Simulation summary

r2SCAN+rVV10 run on CdBi2O4 (C2/m, #12) finished: ΔEf = -1.2 eV/atom
MACE-MPA-0 (machine-learned potential) run on Ti8GaN4 (I4/m, #87) finished: ΔEf = -1.3 eV/atom
r2SCAN meta-GGA run on SnGe11 (C222, #21), ε_biax = -1.5% in the (010) plane (remark: doubtful: the gap is so narrow that the bands may be crossed or inverted) finished: calculated band gap Eg = 0.1 eV
r2SCAN meta-GGA run on Sc5Sb4S (Immm) finished: DOS within ~0.2 eV of EF = 0.263 states/eV per atom
GGA-PBEsol run on Zn3S2Se (P-4m2) finished: strong-absorption edge at α = 10 × 10⁴ cm⁻¹ = 3.104 eV, spectral reflectance at 589 nm = 23.18 %, real refractive index (589 nm) = 2.847, imaginary part of the refractive index at 589 nm = 0.158, real refractive index (193 nm) = 1.984, imaginary part of the refractive index at 193 nm = 2.151
r2SCAN+rVV10 run on URuB4 (Cmmm, #65) finished: calculated band gap Eg = 0.0 eV
r2SCAN meta-GGA run on LiCa2AgCl6 (R3, #146), under 1.5 GPa pressure finished: effective mass of electrons = 0.53 m_e
HSE06 hybrid DFT run on LaGaSbBi (C2221, #20) (remark: doubtful: it includes the strain energy of another functional's geometry) finished: ΔEf = -0.8 eV/atom
r2SCAN meta-GGA run on Mn2NbTe4 (C2/m, #12) finished: average Mn-site bond length (9 nearest neighbors) = 3.074 Å
r2SCAN meta-GGA run on indium monofluoride (InF), freestanding sheet finished: VBM depth below vacuum = 5.1 eV
vdW-DF2 run on C10H18Br2N4S2Sn (P-1, #2), +1.2% strain applied along the [010] axis (remark: doubtful: the cells may differ in a second way, such as a distortion that only some of them made, so their differences needn't come from the stated change) finished: calculated band gap Eg = 3.4 eV
DD-RSH-CAM run on AlSF (P-1) finished: calculated minimum vertical band gap = 6.129 eV
r2SCAN+D3(BJ) run on Bi2Sb4SeTe8 (Cm), +1.2% biaxial strain in the (001) plane finished: volume = 33 Å³ per atom
r2SCAN meta-GGA run on ZnNi5 (P-62m, #189) finished: magnetic moment = 0.4 Bohr magnetons per atom
PET-OMat-S (machine-learned potential) run on PtAg6 (I4/mmm, #139) (remark: without LO-TO splitting) finished: maximum zone-center phonon frequency (no LO-TO splitting) = 168 cm^-1
r2SCAN meta-GGA run on AgCu2In5 (Cm, #8), ε_biax = -2.4% in the (001) plane finished: half-trace of the in-plane stress tensor (compression negative) = -1.476 GPa